Simulation summary

We ran r2SCAN meta-GGA on defect complex of C_O and H near the interface of amorphous Al₂O₃ on amorphous InGa₃Zn₂O₈ (within non-crystalline InGa₃Zn₂O₈, 5.9 Å from interface no. 1) (remark: one site in one model; includes a wider rearrangement of the stack; an unsure charge correction; the passivant doesn't stay bonded at the defect; its depth differs with its charge; not checked against measurements) and found that its reaction energy of passivation with H₂ as the atomic reservoir, E_F at midgap of amorphous InGa₃Zn₂O₈ (negative if exothermic) is -1.20 eV.
We ran HSE06 hybrid DFT on Al on Ga's site with added H near the interface of amorphous Al2O3 on β-Ga2O3(-201) (2.3 Å from interface 1 on the β-Ga₂O₃ side) (remark: one site in one model; its depth differs with its charge; not checked against measurements) and found that its passivation reaction energy (negative if exothermic) exchanging atoms with H2 molecules (Fermi level at mid-gap of β-Ga2O3) is -0.99 eV.